Task: estimate the RPBE on r2SCAN geometries result for a recoil event initiated on the fluorine sublattice of aluminium fluoride (α-AlF3, CN = 2 (Al), 176 atoms, 0 K, knock-on ~3° off an anti-bond direction (away from the bonded neighbour), 29° from the closest bond, θc = 57°, miss distance 0.8 Å to the F atom 5.0 Å in front, one MD run with 39.1 eV PKA energy) (remark: not checked against measurements).
Answer: total formation energy of the relaxed residual defects 5.52 eV